When O in place of one N atom 2.1 Å below the TiN(100) surface is calculated with rev-vdW-DF2 (remark: run without spin, though it may be magnetic), the signed vertical distance of O above the clean slab's top atoms is -2.15 Å, the displacement Δr of O from its nominal lattice site is 0.01 Å, the O–Ti NN distance is 2.00 Å, the net charge on oxygen (Bader partitioning) is -1.38 e and the greatest distance moved by a host atom is 0.11 Å. We ran DD-r2SCAN on Ir_Hf in m-HfO2 (in its lowest form at each charge) (remark: not checked against measurements) and found that its (0/-) charge transition level above the VBM is 3.06 eV, its d(ET − EV)/dp, 0/-1 level is 20 meV/GPa and its pressure derivative of the (0/-1) level depth below the conduction-band minimum is -12 meV/GPa. We ran DD-PBE0 on a peroxide defect (q = +2) formed by hole self-trapping in amorphous Ga-Zn oxide with Ga:Zn = 2:1 (on atoms within a few Å of an O site at the top of the valence band, originally bonded to Ga at 1.82 Å, Zn at 1.90 Å, Zn at 1.94 Å) (remark: a learned potential made the glass; not checked against measurements, and a related check on crystals missed; a single hole may be bound too weakly; one site in one model; a lower form of another sort isn't counted) and found that its correlation energy U is -1.42 eV. When a free-standing 1.24 nm thick (111) film of Cu (Fm-3m, no. 225) (6 atomic layers, with 9 H atoms/nm² adsorbed in an ordered layer on the top face, 300 K, current along [10-1]) is calculated with PBEsol on rescaled r2SCAN geometries (remark: not checked against measurements), the width-normalised ballistic conductance for a chemical potential shift of -0.2 eV is 12.2 G₀/nm, the width-normalised ballistic conductance for a chemical potential shift of -0.1 eV is 13.2 G₀/nm, the width-normalised ballistic conductance for a chemical potential shift of +0.1 eV is 13.0 G₀/nm and the width-normalised ballistic conductance for a chemical potential shift of +0.2 eV is 12.8 G₀/nm. When Ga on Bi's site in Aurivillius-phase SrBi2Ta2O9 (Cmc21) is calculated with r2SCAN with HSE06 band edges (remark: a lower state may be missing; such peaks were too low in GaN), the luminescence band maximum for radiative capture of a hole by the defect with charge -2 is 1.55 eV. We ran DFT-LDA on Sm-doped monoclinic HfO2 (P21/c) with Sm on 12.5% of cation sites and charge-compensating vacancies on 3.12% of O sites (stress-free, one quasi-random Hf28Sm4O62 cell) (remark: not checked against measurements) and found that its shortest cell edge in the pseudocubic setting is 5.111 Å, its bpc (apc ≤ bpc ≤ cpc) is 5.174 Å and its largest pseudocubic lattice parameter is 5.256 Å. When gaseous ZrClBr2 (name: dibromochlorozirconium) is calculated with B2GP-PLYP-D3(BJ)//ωB97X-D3(BJ) (remark: not checked against measurements; a ground state's spin is unsure), the adiabatic electron affinity is 1.38 eV and the VDE (anion) is 1.65 eV. When an O atom (bonded to 2 In and 2 Ga at 1.86 to 2.41 Å) in amorphous 1:2:1 indium-gallium-zinc oxide (defect-free, quenched sample 2) is calculated with LAK on r2SCAN geometries (remark: such values missed their lab check; a learned potential made the glass), the ¹⁷O quadrupole coupling C_Q (eQV_zz/h) is -1.46 MHz. We ran r2SCAN ΔSCF on r2SCAN+rVV10 geometries on an O atom (bonded to H and C, and to Rh of the surface; donating an H bond to O) of intact adsorbed acetylacetone (enol) on adsorbate-free Rh(111) (coverage 1.01 per nm²) (remark: not checked against measurements) and found that its core-level O 1s binding-energy shift (relative to O bonded to H and C in gaseous Hacac, after adding the adsorbate-free surface's work function) is -1.36 eV, its initial-state part of the O 1s shift (relative to O bonded to H and C in gaseous Hacac, after adding the adsorbate-free surface's work function) is 1.51 eV and its final-state (screening) part of the O 1s shift (relative to O bonded to H and C in gaseous Hacac, after adding the adsorbate-free surface's work function) is -2.87 eV. When As on O's site in β-Ga2O3 (C2/m) (on the O site with 3 Ga neighbours at a mean 1.87 Å, net spin 1 μB at charge +2 and 0 μB at charge +1, in a metastable form at charge +2) is calculated with DD-r2SCAN (remark: one charge is never the lowest (negative U); such values missed their lab check), the vertical photoluminescence energy for electron capture at charge +2 is 2.35 eV and the vertical optical ionization energy, electron to the conduction band, initial charge state +1 is 4.76 eV. We ran scalar-relativistic CCSD(T) on a pair of neutral Sr and Xe atoms in vacuum (lowest electronic state found, relative to the separate atoms) (remark: not checked against measurements) and found that its two-body interaction energy at 2.6 Å separation is 1.967 eV, its two-body interaction energy at 2.8 Å separation is 1.137 eV, its two-body interaction energy at 3 Å separation is 0.688 eV, its two-body interaction energy at 3.25 Å separation is 0.392 eV, its two-body interaction energy at 3.5 Å separation is 0.233 eV and its two-body interaction energy at 3.75 Å separation is 0.137 eV. When an O atom (bonded to 2 Ga and 1 Zn; 2.67 Å from the defect) at interstitial H (charge +1; as a hydroxyl; nearest metals Zn at 2.4 Å, In at 2.5 Å, In at 2.8 Å, Ga at 2.9 Å and Zn at 2.9 Å) in amorphous In-Ga-Zn oxide (In:Ga:Zn = 1:3:2) is calculated with LAK on r2SCAN geometries (remark: such values missed their lab check; a learned potential made the glass), the ¹⁷O quadrupole coupling C_Q (eQV_zz/h) is 5.62 MHz.